DFT results

We ran HSE06+D3 on niobium pentabromide (NbBr5) in P63/mmc and found that its total magnetic moment per atom is 0.00 μ_B/atom. We ran hybrid DFT (HSE06) on CsCu2P in R-3m and found that its total magnetic moment per atom is 0.00 μ_B/atom. When RbGe3AsS5 in Cc is calculated with r2SCAN+rVV10, the total magnetic moment per atom is 0.00 μ_B/atom. When NiFeF7 in P-1 is calculated with DFT (r2SCAN), the total magnetic moment per atom is 0.00 μ_B/atom. When CaAu2Ga in Cmcm is calculated with DFT (r2SCAN), the total magnetic moment per atom is 0.00 μ_B/atom. When Mg2CuAs2 in P3m1 is calculated with DFT (PBEsol), the total magnetic moment per atom is 0.00 μ_B/atom. We ran HSE06+D3 on NaCuBe2As2 in R-3m and found that its total magnetic moment per atom is 0.00 μ_B/atom. We ran DFT (PBE) on Ta2ReRu in Fm-3m and found that its total magnetic moment per atom is 0.00 μ_B/atom.